Calculations on the net ALD reaction MoF6(g) + 3/2 CH3OH(g) → Mo(s) + 6 HF(g) + 3/2 CO(g) with CCSD(T) with measured sublimation enthalpies yield a ΔH_298K for the reaction of 0.35 eV.
With CCSD(T) with measured sublimation enthalpies, we obtain for the reaction Ru(Me-amd)2(CO)2(g) + 8 O3(g) → Ru(s) + 4 CO2(g) + 4 HCN(g) + 2 CO(g) + 7 H2(g) + 8 O2(g) (Me-amd: N,N'-dimethylacetamidinate) a ΔH_298K for the reaction of -22.38 eV.
Calculations on the reaction Rh(EtCp)(cod)(g) + 9/4 (CH3)3CNH2(g) → Rh(s) + 87/8 C2H4(g) + 9/4 HCN(g) (cod: 1,5-cyclooctadiene) with ωB97M(2) with measured sublimation enthalpies (remark: the same calculation in ωB97M-V missed its lab check) yield a ΔH_298K for the reaction of 11.09 eV.
With ωB97M(2) with measured sublimation enthalpies, we obtain for the reaction Ir(Me-amd)(CO)2(g) + 1/2 H2O2(g) → Ir(s) + CH3NC(CH3)NCH2(g) + 2 CO(g) + H2O(g) (Me-amd: N,N'-dimethylacetamidinate) (remark: the same calculation in ωB97M-V missed its lab check) a ΔH_298K for the reaction of 0.71 eV.